Calculated properties

Calculations on the band of the O-H stretch of weakly hydrogen-bonded OH bonded to Si (one mode per cell) at the reacting site before the step O-HfCl3* + H → O-HfCl2* + HCl (earlier: HfCl4 binds at O-H and loses Cl as HCl) on α-cristobalite SiO₂(101) with a single-silanol density of 4.9 nm⁻² (simulation cell of 1.6 nm²) with DFT-PBEsol yield a mean length of the stretching bonds of 0.979 Å.
Calculations on the band of the antisymmetric C-H stretch of CH3 bonded to Ga (2 modes per cell) at the reacting site after the step O-GaMe2* + H2O → O-GaMe(OH)* + CH4 (earlier: GaMe3 binds at O-H and loses Me as CH4) on a-InGaZnO₄ (6.9 OH/nm²) (simulation cell of 1.2 nm²) with DFT-PBEsol (remark: one small patch, and a learned potential made the glass; the product may have lower forms) yield a mean length of the stretching bonds of 1.101 Å.
Calculations on the band of the O-H stretch of weakly hydrogen-bonded OH bonded to Si (one mode per cell) on amorphous Si₂N₂O surface terminated with 1.7 NH₂, 3.4 OH and 3.4 NH groups per nm² (simulation cell of 1.2 nm²) with r²SCAN+rVV10 (remark: one small patch, and a learned potential made the glass) yield a mean length of the stretching bonds of 0.965 Å, a Cartesian force constant between the bond's two atoms (along the bond) of 48.2 eV/Å² and a hydrogen-bond length from H to N of 2.58 Å.
Calculations on the band of the symmetric Si-Cl stretch of Cl bonded to Si (mixed with the Ge-Si stretch of Si bonded to three Cl and Ge; the higher in wavenumber of 2 such; one mode per cell) at the reacting site after the step SiHCl3(g) → SiCl3* + H* (at the two atoms of one dimer (bare Si and bare Ge)) on silicon (001) (clean, 2x1 reconstruction) (simulation cell of 2.4 nm²) with rev-vdW-DF2 (remark: the product may have lower forms) yield a mean length of the stretching bonds of 2.072 Å.
Calculations on the band of the antisymmetric C-H stretch of CH3 bonded to Si (6 modes per cell) at the reacting site after the step O-H* + SiMe3(NMe2) → O-SiMe3* + HNMe2 on hydroxylated α-Al2O3(1-102), with 4.1 terminal OH and 4.1 bridging OH per nm² (1.2 nm² cell) with DFT-PBEsol (remark: the product may have lower forms) yield a mean length of the stretching bonds of 1.105 Å.
Calculations on the band of the antisymmetric C-H stretch of CH3 bonded to In (4 modes per cell) at the reacting site after the step InMe3 → InMe2* + Me* on O/Ru(0001) at θ = 1/4 ML, hcp hollow sites, (2×2) (simulation cell of 1.0 nm²) with rev-vdW-DF2 (remark: the product may have lower forms) yield a mean length of the stretching bonds of 1.100 Å.
Calculations on the band of the symmetric C-H stretch of CH3 bonded to O (2 modes per cell) at the reacting site after the step N-H* + SiPh(OMe)3 → N-SiPh(OMe)2* + MeOH on β-Si₃N₄(0001) functionalized with NH₂ at 6.0/nm² and NH at 6.0/nm² (simulation cell of 1.5 nm²) with rev-vdW-DF2 (remark: the product may have lower forms) yield a mean length of the stretching bonds of 1.104 Å.
With rev-vdW-DF2, we obtain for the band of the Hf-O stretch of OH bonded to Hf and In (mixed with the symmetric In-C stretch of CH3 bonded to In; In-O stretch of OH bonded to Hf and In; one mode per cell) at the reacting site after the step O-H* + InMe3 → O-InMe2* + CH4 on hydroxylated monoclinic HfO2(-111), with 2.3 terminal OH and 2.3 bridging OH per nm² (1.3 nm² cell) (remark: the product may have lower forms) a mean length of the stretching bonds of 2.125 Å.